With DFT (PBEsol), we obtain for CaRh<sub>3</sub>SnGe (P-6m2) a shear modulus (Hill average) of 65.02 GPa, a Young's modulus (Hill average) of 168.6 GPa, an elastic constant C11 of 192.2 GPa, an elastic constant C12 of 74.69 GPa, an elastic constant C13 of 118.8 GPa and an elastic constant C33 of 291.4 GPa.

Calculations on YInSc<sub>2</sub>Te<sub>2</sub> (P4mm) with DFT (r2SCAN) yield a density of states within about 0.2 eV of the Fermi level of 0.935 states/eV per atom.

Calculations on In<sub>6</sub>Si<sub>5</sub> (R-3c) with DFT (PBEsol) yield an elastic constant C44 of 33.29 GPa, a Poisson's ratio (Hill average) of 0.270, a longitudinal speed of sound in a polycrystal of 4.470 km/s, a transverse speed of sound in a polycrystal of 2.509 km/s and an elastic Debye temperature of 290.4 K.

Calculations on MgInZn2 (Cmmm) with BEEF-vdW (remark: doubtful: it relaxed to a cell whose proportions differ from the given one's by over 8%) yield a volume of 20.4 Å³ per atom.

With PET-MAD-S 1.6 (machine-learned potential), we obtain for HfNb<sub>2</sub>C<sub>2</sub> (R-3m) a lowest optical phonon at the zone centre (negative if imaginary) of 97.79 cm⁻¹.

Calculations on MgGa<sub>2</sub>SnO<sub>6</sub> (P-3m1) with r2SCAN+D3(BJ) yield a mean electron effective mass of 0.32 electron masses.

With CHGNet 0.3.0 (machine-learned potential), we obtain for hexagonal VSi<sub>2</sub> (under uniaxial strain of +2.4% in the [11-20] direction) a lowest optical phonon at the zone centre (negative if imaginary) of 19.22 cm⁻¹.

Calculations on MgP<sub>2</sub>O<sub>6</sub> (P-31m) with DFT (PBEsol) yield a hole mass (harmonic mean over directions) of 2.737 m_e, a shear modulus (Hill average) of 115.5 GPa, a Young's modulus (Hill average) of 285.0 GPa, an elastic constant C11 of 495.4 GPa and an elastic constant C12 of 151.2 GPa.

Calculations on CaGa2SiN4 (I-42m) (at 3 GPa) with DFT (PBEsol) yield a static dielectric constant of 11.9.

Calculations on Mg4ZnO5 (R-3m) with hybrid DFT (HSE06) yield a calculated band gap of 5.30 eV.

With DFT (PBEsol), we obtain for Ca<sub>2</sub>IrPtN<sub>2</sub> (Pmmm) a longitudinal speed of sound in a polycrystal of 4.895 km/s, a transverse speed of sound in a polycrystal of 2.643 km/s and an elastic Debye temperature of 346.2 K.

Calculations on Al6AsSb5 (Pmm2) with DFT (r2SCAN) yield a lowest optical phonon at the zone centre (negative if imaginary) of 52.16 cm⁻¹, a mean lattice thermal conductivity at 300 K of 38.80 W/(m K) and a mean lattice thermal conductivity at 300 K with a single isotope of each element of 40.06 W/(m K).

Calculations on W3Li2 (I4/mmm) with DFT (LDA) yield a volume of 15.0 Å³ per atom.

Calculations on ZrVSi (P4/nmm) with PBEsol+SOC (remark: doubtful: it includes the strain energy of another functional's geometry) yield a formation energy of -0.80 eV per atom.

Calculations on LaRu2SiAs (I4mm) (+1% biaxial strain in the (001) plane) with DFT (r2SCAN) yield a volume of 18.4 Å³ per atom.

With MACE-MPA-0 (machine-learned potential), we obtain for Tl<sub>2</sub>Au<sub>2</sub>Se<sub>3</sub>S (Amm2) (under uniaxial strain of +2.4% in the [010] direction, other dimensions fixed) (remark: without LO-TO splitting) a highest zone-center phonon frequency of 290 cm⁻¹.

Calculations on CuAu-ordered CuInS<sub>2</sub> (P-4m2) (biaxial ε<sub>∥</sub> = +2%, (100) plane) with TPSSh yield a calculated band gap of 0.66 eV. Experiment gives unstrained CuInS2 (I-42d) a band gap of 1.55 eV (bulk).

Calculations on HgInPTe (R3m) (biaxial ε<sub>∥</sub> = -1.5%, (10-10) plane) with DFT (PBEsol) yield a lowest optical phonon at the zone centre (negative if imaginary) of 23.75 cm⁻¹.

With MACE-MPA-0 (machine-learned potential), we obtain for Al4SbAsBi2 (I-4) a shear modulus (Hill average) of 21.30 GPa, a Young's modulus (Hill average) of 56.11 GPa, an elastic constant C11 of 70.55 GPa, an elastic constant C12 of 40.64 GPa, an elastic constant C13 of 41.60 GPa and an elastic constant C33 of 71.44 GPa.

With DFT (r2SCAN), we obtain for GaB<sub>2</sub>P<sub>3</sub> (P3m1) (at p = 8 GPa) a lowest optical phonon at the zone centre (negative if imaginary) of 108.6 cm⁻¹.

With SevenNet-l3i5 (machine-learned potential), we obtain for Mg<sub>4</sub>HgZnTe<sub>6</sub> (P3m1) (remark: without LO-TO splitting) a highest zone-center phonon frequency of 226 cm⁻¹.

Calculations on TaCr<sub>2</sub> (Fd-3m) (under uniaxial strain of -1% in the [111] direction) with DFT (r2SCAN) yield a lowest optical phonon at the zone centre (negative if imaginary) of 154.6 cm⁻¹.

With hybrid DFT (HSE06), we obtain for orthorhombic BaSi<sub>2</sub> (Pnma) a calculated band gap of 1.35 eV. Experimentally, it has a band gap of 1.3 eV (orthorhombic, BaSi2 type, 300 K, indirect; one of two listed values).

Calculations on Ni<sub>2</sub>CuAl<sub>3</sub> (P-3m1) with TM yield a density of states within about 0.2 eV of the Fermi level of 0.260 states/eV per atom.

Calculations on Ba2Ca3Bi2O2 (P-4m2) with HISS+SOC yield a calculated band gap of 0.79 eV.

Calculations on TiVRu<sub>2</sub> (P4/mmm) with PET-OMAD-S (machine-learned potential) yield a volume of 13.6 Å³ per atom.

With HISS, we obtain for Zn<sub>5</sub>NiO<sub>6</sub> (C2/m) a volume of 9.5 Å³ per atom.

With r2SCAN+D3(BJ)-ATM, we obtain for wurtz-stannite MgCu<sub>2</sub>SiSe<sub>4</sub> (under uniaxial strain of +2.4% in the [010] direction) a calculated smallest direct gap of 1.351 eV.

With DFT (PBEsol), we obtain for HfAlSi (P3<sub>2</sub>12) (remark: doubtful: the cell is unstable against strain in DFT) an elastic constant C11 of 185.0 GPa, an elastic constant C12 of 80.80 GPa, an elastic constant C13 of 79.96 GPa, an elastic constant C33 of 202.1 GPa and an elastic constant C44 of -25.26 GPa.

With DFT (PBEsol), we obtain for TiPtNiZn (I-4m2) (under uniaxial strain of -2.25% in the [100] direction) (remark: doubtful: the average over energy may be far from the value at the Fermi level itself, and can even change the other way) a density of states within about 0.2 eV of the Fermi level of 0.648 states/eV per atom.

Calculations on Cu<sub>2</sub>SiO<sub>3</sub> (Cmc2<sub>1</sub>) with DFT (r2SCAN) (remark: doubtful) yield a transverse speed of sound in a polycrystal of 2.280 km/s and an elastic Debye temperature of 324.8 K.

Calculations on Hg<sub>3</sub>Cd<sub>3</sub>SeTe<sub>5</sub> (P3m1) with PET-MAD-S 1.6 (machine-learned potential) yield a lowest optical phonon at the zone centre (negative if imaginary) of 13.66 cm⁻¹, a mean lattice thermal conductivity at 300 K of 1.155 W/(m K), a lattice thermal conductivity across the c axis at 300 K of 1.157 W/(m K), a lattice thermal conductivity along the c axis at 300 K of 1.152 W/(m K) and a mean lattice thermal conductivity at 300 K with a single isotope of each element of 1.160 W/(m K).